Calculated properties

harmonic transition-state theory on r2SCAN+rVV10//rev-vdW-DF2 run on the reaction Rh(CH3C(O)CHC(CH2)O)(C2H4)2* → Rh(C2H4)2* + CH3C(O)CHC(CH2)O* on Rh(100) (remark: the same calculation in rev-vdW-DF2 missed its lab check on barriers; the barrier may be too low, as DFT didn't follow the whole path; the saddle is mainly another motion than the bond's breaking) finished: log10 of the forward rate coefficient in s⁻¹ at 200 °C = 7.0, log10 of the forward rate coefficient in s⁻¹ at 300 °C = 7.9, log10 of the forward rate coefficient in s⁻¹ at 400 °C = 8.6, lg(k_rev/s⁻¹) at 300 °C, site-normalised, unit coverages = 2.1
harmonic transition-state theory on rev-vdW-DF2 run on elementary step *HCHO → *CH2 + *O on Ru(0001) in the presence of 1.9 adsorbed MeCp per nm², in-plane cell area 1.59 nm² (remark: this method missed its lab check on clean surfaces' barriers) finished: log10 of the forward rate coefficient in s⁻¹ at 200 °C = 3.9, log10 of the forward rate coefficient in s⁻¹ at 300 °C = 5.5, log10 of the forward rate coefficient in s⁻¹ at 400 °C = 6.7, lg(k_rev/s⁻¹) at 300 °C, site-normalised, unit coverages = -3.0
harmonic transition-state theory on rev-vdW-DF2 run on dissociation step *CCCH(O)O → *HCOO + *C2 on the (100) facet of Ir (remark: this method missed its lab check on barriers) finished: log10 of the forward rate coefficient in s⁻¹ at 200 °C = 10.7, log10 of the forward rate coefficient in s⁻¹ at 300 °C = 11.3, log10 of the forward rate coefficient in s⁻¹ at 400 °C = 11.7, lg(k_rev/s⁻¹) at 300 °C, site-normalised, unit coverages = 3.1